Simulation summary

Formula & Symmetry & Case & Method & Remark & Result \\
\hline
hydroxylated monoclinic ZrO2 (-111) surface with a bridging OH density of 4.5 nm⁻² & - & reaction O-H* + Hf(NMe2)4 → O-Hf(NMe2)3* + HNMe2 (Hf(NMe2)4 = tetrakis(dimethylamido)hafnium) at a full inhibitor layer of butanethiol (bound by BuSH + OH* → C4H9S* + H2O; 3.0 per nm²), 1.33 nm² supercell & r²SCAN+rVV10 & not checked against measurements & ETS relative to the separated reactants 0.25 eV; activation energy from the adsorbed state 1.26 eV; ETS(inhibited) − ETS(uninhibited), each at its best site 2.73 eV; final-state energy with products adsorbed, relative to reactants at infinite separation -0.67 eV; reaction energy between isolated reactants and isolated products -0.58 eV \\
formation of MoO2(SiCl3)Cl from MoO2Cl2 and SiCl2 via gas-phase insertion & - & - & r²SCAN-D4//ωB97X-D3(BJ) & the same calculation in ωB97M-V missed its lab check on transition metals' reaction enthalpies; a species has a lower, rearranged form & 298 K reaction enthalpy -120.2 kJ/mol \\
gas-phase dissociation Se(NMe2)2 → Se(NMe2) + NMe2 & - & - & B2GP-PLYP-D3(BJ)//ωB97X-D3(BJ) & not checked against measurements & bond strength (BDE, 0 K) 1.77 eV \\
interstitial oxygen in amorphous indium gallium zinc oxide (In:Ga:Zn = 1:1:2) & - & at a site where it rests at charge 0 as a peroxide ion, with O bonded to In at 2.17 Å, Zn at 2.25 Å, In at 2.31 Å, and O bonded to Zn at 1.95 Å, In at 2.12 Å & DD-PBE0 & a learned potential made the glass; not checked against measurements, and a related check on crystals missed; one site in one model & trap depth Ec − Et (0/2-) 1.63 eV; trap level Et − Ev (0/2-) 1.83 eV \\
(01-12) surface of InF3 & - & ligand transfer F* + Hacac → acac* + HF, which hands acac to a top In atom (originally bonded to 6 F), 1.17 nm² surface cell & RPBE//r²SCAN+rVV10 & r2SCAN+rVV10 missed its lab check on barriers; the barrier may be largely the molecule's release from another site & activation barrier relative to the adsorbed state 0.40 eV; transition state energy with respect to the separated reactants 0.75 eV; reverse activation energy from the adsorbed products 0.25 eV \\
densified SiO2 glass & - & one H2 molecule, at the bottleneck of one simulation cell, within a ring of 6 Si and 6 O, centered 1.82 Å from the nearest atom of the unperturbed glass, shortest contact H···O 2.25 Å & r²SCAN on r²SCAN+rVV10 geometries & not checked against measurements; the glass is a bond-switching model & permeation barrier (highest point on the lowest-barrier path through the glass, relative to the free gas) 0.80 eV; migration energy Em (deepest site to the peak of the lowest-barrier path across the glass) 0.79 eV \\
alpha-Al2O3 & R-3c & Br on O's site, net spin 2 μB at charge +3 and 1 μB at charge +2 & DD-r²SCAN & one charge is never the lowest (negative U); the spin is unsure & trap level Et − Ev (3+/2+) 1.70 eV; trap depth Ec − Et (3+/2+) 8.45 eV \\
diamond (carbon) & - & substitutional As, charge 0, spin 1/2, about C3v symmetry, nucleus: C with 4 C at 1.54 to 1.56 Å, 2.96 Å from the atom with the most spin, mean of 3 alike & DFT-HSE06 & the cell is far too small for this state & isotropic ¹³C hyperfine coupling constant 45.1 MHz; ¹³C anisotropic hyperfine parameter b (A∥ = a + 2b) 0.85 MHz; net unpaired spin inside the atomic Voronoi polyhedron 0.013 electrons; s-orbital spin population in the atom's PAW sphere 0.006 electrons; p-projected spin magnetization within the atom's PAW sphere 0.003 electrons \\